1. ordered CaSe<sub>0.2</sub>S<sub>0.8</sub> [#12]: r2SCAN elastic constant (C44) 38.4 GPa, elastic constant (C55) 43.5 GPa, elastic constant (C66) 50.7 GPa, elastic constant (C15) -3.5 GPa, elastic constant (C25) -7.5 GPa, elastic constant (C35) 10.9 GPa
2. Hf3Au [Pm-3n]: r2SCAN bulk modulus 136 GPa